We ran MS-PBEl on Pb substituting for Ta in Ba2LaTaO6 in R-3 (1 in 4) and found that its total spin moment ms of the cell is 0.999 μ_B and its maximum site-projected spin moment is 0.133 μ_B.

When a neutral cobalt antisite on the nickel site (13-fold site) in Ti3Co4Ni2Al3 in P4mm (48-atom supercell) is calculated with DFT-PBEsol (remark: doubtful), the total spin moment ms of the cell is 0.386 μ_B and the maximum site-projected spin moment is 0.212 μ_B.

We ran WC on a neutral Rh interstitial in half-Heusler HfRhAs in F-43m (24-atom cell) and found that its total spin moment ms of the cell is 1.074 μ_B and its maximum site-projected spin moment is 0.445 μ_B.

When tantalum on the yttrium site (site 1 of 2) in cubic yttrium sesquioxide in Ia-3 (1/16 substitution) is calculated with DFT (LDA) (remark: doubtful: the moment doesn't fit the electron count, so bands are partly filled on this k-mesh), the total spin moment ms of the cell is 0.780 μ_B and the maximum site-projected spin moment is 0.625 μ_B.